Computed values

Task: estimate the PET-OMAD-S (machine-learned potential) result for the Ta(W)^{0} defect (8-fold site) in tetragonal TaW2Mo4 (space group I4mm) (35-site supercell, all Δμ = 0 relative to the elemental phases).
Answer: formation energy -0.45 eV